Computed values

A (213̄0) slab of BaHg₅ intermetallic (space group P6/mmm, hexagonal) was studied in DFT (PBEsol), where its γ_surf equals 0.46 J/m2.
Within DFT (r2SCAN), a (001) slab of BaPt₂Be₂ intermetallic (space group I4/mmm, tetragonal) is found to have a γ_surf of 0.82 J/m2.